PW91 gives Ru2Co2PdNi3 [Pmm2] (remark: doubtful: it includes the strain energy of another functional's geometry) a formation enthalpy of 0.20 eV atom⁻¹.
r2SCAN+rVV10 predicts that MoHfN₂ [No. 164] has a formation enthalpy of -1.09 eV atom⁻¹.
LDA predicts that cubic lead(II) titanate [No. 221] has a formation enthalpy of -2.64 eV atom⁻¹. In experiments on PbTiO3 (macedonite, P4mm), the formation enthalpy is -1198.7 kJ/mol, or -2.4847 eV/atom (298.15 K).
PBE gives Zr₂PbBaO₆ [No. 65] a formation enthalpy of -2.88 eV atom⁻¹.
PBEsol gives PbSrZr2O6 [P4/mmm] a formation enthalpy of -2.94 eV atom⁻¹.
MACE-MPA-0 (machine-learned potential) gives Pd3AgCuIn [P3m1] a formation enthalpy of -0.28 eV atom⁻¹.
PBE gives ordered Na₀.₅Li₀.₅Cl [No. 166] a formation enthalpy of -1.82 eV atom⁻¹.
AM05 predicts that Co5Ni3Si2Ge2 [Pmm2] (remark: doubtful: it includes the strain energy of another functional's geometry) has a formation enthalpy of -0.39 eV atom⁻¹.
PBE gives ordered Hf₀.₂₅Zr₀.₇₅Se₂ [No. 121] a formation enthalpy of -1.12 eV atom⁻¹.
PBE+U gives K2NaV6O13 [C2/m] a formation enthalpy of -2.39 eV atom⁻¹.
PET-MAD-S 1.6 (machine-learned potential) predicts that MoZr₂SnS₈ [No. 156] (remark: doubtful: it includes the strain energy of another functional's geometry) has a formation enthalpy of -1.15 eV atom⁻¹.
revPBE gives NiPt₂CoSi₄ [No. 6] (remark: doubtful: it includes the strain energy of another functional's geometry) a formation enthalpy of -0.56 eV atom⁻¹.
LDA predicts that VAlCu₄O₈ [No. 10] (remark: doubtful: it includes the strain energy of another functional's geometry) has a formation enthalpy of -1.61 eV atom⁻¹.
MACE-MPA-0 (machine-learned potential) gives ordered Al₀.₅In₀.₅N [No. 160] a formation enthalpy of -0.60 eV atom⁻¹.
r2SCAN gives Ta2O5 [Pmm2] (remark: doubtful: it includes the strain energy of another functional's geometry) a formation enthalpy of -3.07 eV atom⁻¹. Experimentally, Ta2O5 (phase not stated) has a formation enthalpy of -2100 kJ/mol (298 K).
PET-OMat-S (machine-learned potential) gives Ni₆PtMn [No. 25] a formation enthalpy of -0.07 eV atom⁻¹.
RPBE gives IrTaO₄ [No. 14] a formation enthalpy of -1.78 eV atom⁻¹.
PBEsol predicts that SnPbSSe [No. 160] has a formation enthalpy of -0.50 eV atom⁻¹.
WC gives L21 SnCo₂V (remark: doubtful: it includes the strain energy of another functional's geometry) a formation enthalpy of -0.12 eV atom⁻¹.
PET-OMat-S+D3(BJ) (machine-learned potential) gives SnZnS₃ [No. 161] a formation enthalpy of -0.53 eV atom⁻¹.
r2SCAN predicts that NiAuPtFe [No. 47] (remark: not the ground state; doubtful: it includes the strain energy of another functional's geometry) has a formation enthalpy of -0.09 eV atom⁻¹.
MACE-MPA-0 (machine-learned potential) gives Ge₃SSe₂ [No. 164] a formation enthalpy of -0.21 eV atom⁻¹.
LDA predicts that ZnHgCd₂S₄ [No. 8] (remark: doubtful: it includes the strain energy of another functional's geometry) has a formation enthalpy of -0.55 eV atom⁻¹.
r2SCAN predicts that beta-PtO2 [Pnnm] has a formation enthalpy of -0.64 eV atom⁻¹. Experiment gives PtO2 (phase not stated) a formation enthalpy of -133.3 kJ/mol, or -0.4605 eV/atom.
r2SCAN gives In₃PAsSb [No. 8] (remark: doubtful: it includes the strain energy of another functional's geometry) a formation enthalpy of -0.30 eV atom⁻¹.
LAK gives Fe2PtNi [I4/mmm] (remark: doubtful: it includes the strain energy of another functional's geometry) a formation enthalpy of -0.22 eV atom⁻¹.
PET-OMat-S (machine-learned potential) gives Ge6SnSe7 [I4/mmm] a formation enthalpy of -0.23 eV atom⁻¹.
PET-MAD-S 1.6 (machine-learned potential) gives GeSiCSn [No. 156] a formation enthalpy of 0.38 eV atom⁻¹.
vdW-DF2 predicts that HfVN2 [Ama2] (remark: doubtful: it includes the strain energy of another functional's geometry) has a formation enthalpy of -1.39 eV atom⁻¹.
PET-MAD-S 1.6 (machine-learned potential) gives Sn₂Au₂PdSb [No. 115] a formation enthalpy of 0.00 eV atom⁻¹.
PET-OMAD-S (machine-learned potential) predicts that Al₂B₄N₅Sb [No. 164] (remark: doubtful: it includes the strain energy of another functional's geometry) has a formation enthalpy of -0.06 eV atom⁻¹.
MACE-MPA-0 (machine-learned potential) gives Fe6Zn2CSe [P4/mmm] a formation enthalpy of 0.50 eV atom⁻¹.